First-principles data

crystal; space group; theory; remark; result
ZrReS2Te2; P-6m2; PET-OMat-S (machine-learned potential); doubtful: it includes the strain energy of another functional's geometry; formation energy -0.62 eV per atom
trigonal ZnCaO2; P3m1, trigonal; B3LYP+D4; -; calculated smallest direct gap 3.693 eV
Bi2RuFeO6; Cm; MACE-MPA-0 (machine-learned potential); -; volume 13.6 Å³ per atom
cubic Sr4Cl5F3; P-43m, cubic; GGA-PBEsol; doubtful; hole mass (harmonic mean over directions) 1.190 m_e